DFT results

HSE06 predicts that the S_{O}–Zr_{Ga} center in monoclinic Ga2O3 has a charge-state transition level (3+/+) referenced to the VBM of 1.29 eV and a charge-state transition level (3+/+) under the CBM of 2.89 eV.